Relaxed structures from a DFT study of these cases:
- bulk polar (Pca21) Hf0.5Zr0.5O2; ordered alloy, stress-free
- bulk AlB2-type ZrB2; stress-free
- a shorted capacitor of polar (Pca21) Hf0.5Zr0.5O2 (001) between Zr-ended ZrB2(0001) electrodes; 8 cation planes thick, ordered alloy, AlB2-type ZrB2 strained to fit the film, abrupt single-domain model

They can include metastable forms, forms that only their symmetry keeps from distorting, and reference structures, such as a clean host or a free molecule. Many lattices were held, and may come from another functional. Learned potentials proposed many of the starting structures, and made any amorphous part.

A periodic stack of film and electrode (60 B, 24 Hf, 96 O and 64 Zr atoms), relaxed in r2SCAN+rVV10 with its third lattice vector free:
244
Lattice="5.2453 0 0 0.0046 15.1053 0 -0.9204 -1.418 34.0604" pbc="T T T"
Zr 2.266 12.565 0.031
Hf 5.039 15.078 0.027
O 3.334 5.932 0.69
O 0.727 6.536 0.742
O 3.345 11.008 0.748
O 3.364 0.931 0.778
O 0.758 1.495 0.822
O 0.663 11.558 0.915
O 1.315 3.946 1.087
O 3.968 8.548 1.078
O 1.307 9.014 1.142
O 3.945 13.625 1.11
O 3.976 3.534 1.205
O 1.313 14.007 1.223
Zr 2.687 4.957 2.446
Hf 0.07 7.631 2.438
Zr 2.677 -0.068 2.496
Hf 0.077 2.592 2.496
Zr 2.672 10.02 2.457
Hf 0.034 12.683 2.517
O 1.829 1.611 3.247
O 4.435 5.975 3.216
O 1.813 6.64 3.197
O 4.452 0.936 3.259
O 4.408 11.026 3.28
O 1.797 11.675 3.265
O 3.741 3.604 3.735
O 1.102 3.978 3.704
O 3.734 8.635 3.684
O 1.083 8.995 3.711
O 3.726 13.677 3.733
O 1.09 14.04 3.763
Hf 4.978 -0.081 5.033
Zr 2.369 2.604 5.025
Hf 4.977 4.953 4.994
Zr 2.363 7.635 4.988
Hf 4.979 9.983 5.001
Zr 2.355 12.664 5.036
O 3.224 0.9 5.74
O 3.232 5.938 5.717
O 0.605 6.629 5.742
O 3.234 10.969 5.748
O 0.596 1.602 5.754
O 0.601 11.656 5.775
O 3.944 3.589 6.275
O 1.293 3.977 6.259
O 3.944 8.612 6.256
O 1.304 9 6.264
O 3.941 13.649 6.286
O 1.295 14.039 6.294
Hf 0.068 2.612 7.543
Zr 2.686 4.959 7.535
Hf 0.073 7.65 7.526
Zr 2.687 10.001 7.542
Zr 2.689 -0.075 7.557
Hf 0.074 12.684 7.556
O 1.83 1.641 8.235
O 4.453 0.924 8.276
O 4.443 5.974 8.277
O 1.819 6.662 8.253
O 4.453 10.998 8.289
O 1.828 11.702 8.265
O 3.751 3.596 8.803
O 1.11 3.985 8.798
O 3.756 8.628 8.801
O 1.111 9.01 8.81
O 3.763 13.66 8.823
O 1.115 14.055 8.827
Hf 4.96 -0.086 10.094
Zr 2.363 2.583 10.075
Hf -0.268 4.942 10.054
Zr 2.375 7.633 10.066
Hf -0.259 9.981 10.065
Zr 2.359 12.702 10.091
O 3.212 0.892 10.782
O 0.572 1.624 10.761
O 3.24 5.947 10.804
O 0.606 6.623 10.814
O 3.237 10.978 10.793
O 0.622 11.648 10.817
O 3.933 3.593 11.328
O 1.291 3.985 11.331
O 3.953 8.618 11.34
O 1.31 8.99 11.35
O 3.919 13.651 11.37
O 1.274 14.041 11.354
Hf 0.093 2.623 12.582
Zr 2.703 4.918 12.604
Hf 0.087 7.627 12.576
Zr 2.699 10.02 12.588
Hf 0.076 12.675 12.592
Zr 2.666 -0.078 12.691
O 1.82 1.679 13.208
O 4.438 0.953 13.348
O 1.825 6.641 13.35
O 4.477 10.943 13.333
O 4.444 5.977 13.397
O 1.817 11.678 13.388
O 3.825 3.561 13.849
O 1.179 3.988 13.888
O 3.794 8.589 13.875
O 1.164 9.004 13.9
O 3.814 13.542 13.887
O 1.051 14.059 13.853
Hf 4.702 -0.057 15.147
Zr 2.428 2.419 15.13
Hf -0.264 4.837 15.102
Zr 2.349 7.636 15.131
Hf -0.296 9.913 15.096
Zr 2.293 12.886 15.129
O 0.772 1.32 15.935
O 3.657 11.385 15.934
O 1.045 6.204 16.019
O 3.68 6.305 16.081
O 0.982 11.295 16.067
O 3.65 3.793 16.335
O 1.047 8.732 16.443
O 3.708 8.832 16.399
O 0.896 13.865 16.399
O 0.971 3.719 16.467
O 3.614 13.883 16.588
Zr 2.149 0.241 17.268
Zr 2.379 10.292 17.338
Hf -0.411 2.381 17.39
Hf -0.248 7.269 17.408
Hf -0.275 12.457 17.35
Zr 2.323 4.975 17.5
O 0.289 0.768 18.567
O 4.176 5.526 18.565
O 1.449 6.725 18.625
O 4.051 11.079 18.62
O 2.646 -0.753 18.952
O 4.274 8.277 18.958
O 1.63 9.63 19.011
Zr 0.838 -0.804 20.237
Zr 0.852 2.214 20.247
Zr 3.429 3.738 20.238
Zr 0.727 5.228 20.245
Zr 0.737 11.246 20.245
Zr 3.407 12.764 20.241
Zr 3.518 0.704 20.271
Zr 3.363 6.725 20.286
Zr 0.782 8.216 20.366
Zr 3.414 9.732 20.36
B 2.547 -0.818 22.032
B 4.293 -0.824 22.015
B -0.055 0.693 22.028
B 1.694 0.696 22.01
B 2.569 2.206 22.023
B 4.316 2.212 22.028
B -0.072 3.707 22.03
B 1.676 3.716 22.024
B 2.531 5.208 22.049
B 2.532 11.272 22.036
B 4.289 11.266 22.046
B -0.083 12.779 22.024
B 1.662 12.774 22.016
B 4.276 5.213 22.052
B -0.102 6.711 22.062
B 1.653 6.714 22.069
B 2.536 8.23 22.088
B 4.281 8.23 22.091
B -0.079 9.75 22.076
B 1.664 9.753 22.079
Zr 0.803 -0.817 23.85
Zr 3.425 0.691 23.853
Zr 0.801 2.199 23.857
Zr 3.42 3.702 23.864
Zr 0.794 5.208 23.87
Zr 3.409 6.718 23.881
Zr 0.787 8.237 23.877
Zr 3.412 9.758 23.872
Zr 0.793 11.275 23.869
Zr 3.422 12.781 23.857
B 2.543 -0.818 25.679
B 4.291 -0.817 25.677
B -0.078 0.689 25.68
B 1.67 0.689 25.679
B 2.545 2.194 25.681
B 4.293 2.195 25.68
B -0.08 3.701 25.681
B 1.668 3.702 25.682
B 2.542 5.211 25.684
B 4.29 5.212 25.681
B -0.081 6.724 25.683
B 1.667 6.726 25.682
B 2.542 8.24 25.681
B 4.29 8.24 25.681
B -0.079 9.755 25.679
B 1.668 9.755 25.679
B 2.544 11.269 25.68
B 4.292 11.27 25.679
B -0.077 12.78 25.68
B 1.671 12.781 25.678
Zr 0.794 -0.811 27.504
Zr 3.416 0.687 27.505
Zr 0.791 2.191 27.504
Zr 3.415 3.702 27.497
Zr 0.792 5.212 27.489
Zr 3.416 6.724 27.488
Zr 0.796 8.238 27.488
Zr 3.421 9.75 27.488
Zr 0.799 11.271 27.488
Zr 3.42 12.788 27.499
B 2.538 2.194 29.318
B 4.286 2.194 29.34
B -0.088 3.707 29.317
B 1.654 3.71 29.313
B 2.536 5.22 29.311
B 4.283 5.218 29.305
B -0.076 6.728 29.298
B 1.674 6.724 29.309
B 2.551 8.231 29.294
B 4.3 8.231 29.309
B -0.077 9.742 29.282
B 1.674 9.746 29.291
B 2.543 11.264 29.285
B 4.288 11.265 29.287
B -0.077 12.781 29.31
B 1.671 12.786 29.326
B 2.546 -0.814 29.355
B 4.293 -0.81 29.352
B -0.079 0.689 29.361
B 1.67 0.689 29.355
Zr 3.379 3.697 31.048
Zr 3.426 9.752 31.03
Zr 0.781 11.243 31.012
Zr 0.775 -0.838 31.144
Zr 0.826 2.224 31.111
Zr 0.737 5.25 31.057
Zr 3.44 6.726 31.099
Zr 0.836 8.239 31.073
Zr 3.441 12.743 31.067
Zr 3.407 0.707 31.175
O 2.513 11.236 32.434
O 2.659 8.196 32.544
O -0.035 9.721 32.507
O 2.597 2.353 32.645
O -0.08 6.936 32.634
O -0.016 12.6 32.627
Zr 1.516 1.101 34.03
Zr 1.466 6.15 34.006
Hf 4.153 8.556 33.976
Hf 4.086 3.511 34.055
